Computed values

r2SCAN+D3(BJ) predicts that TaNb2VS10 (Pm) has a CBM effective mass of 1.01 mₑ.
r2SCAN meta-GGA predicts that Cu2ZnGeTeSe3 (P1) (remark: doubtful: the gap is so narrow that the bands may be inverted) has a CBM effective mass of 0.05 mₑ.
r2SCAN meta-GGA gives AuAlS2 (P42/m) a CBM effective mass of 0.58 mₑ.
DFT-LDA predicts that AlGa2B3N6 (P31m) has a CBM effective mass of 0.59 mₑ.
r2SCAN+rVV10 predicts that GeBi2S4 (R-3m) has a CBM effective mass of 0.24 mₑ.
SCAN gives ordered Ba0.5Sr0.5Sn2O3 (Amm2) a CBM effective mass of 0.21 mₑ.
HSE06+D3(BJ) gives a two-dimensional crystal of ordered ReS0.5Se0.5Te (P-1) (3-layer stack) a CBM effective mass of 1.53 mₑ.
DFT (PBEsol) gives KMg3CdP3 (Pmm2) a CBM effective mass of 0.40 mₑ.
r2SCAN meta-GGA predicts that RbAu2PSe4 (I222) has a CBM effective mass of 0.74 mₑ.
optPBE-vdW predicts that Pb3S2Se (Immm) (remark: doubtful) has a CBM effective mass of 0.15 mₑ.
r2SCAN meta-GGA predicts that Cs4MgAsP (R3m) has a CBM effective mass of 0.27 mₑ.
r2SCAN+D3(BJ)-ATM+SOC gives SnPtS2Se2 (Cm) a CBM effective mass of 0.43 mₑ.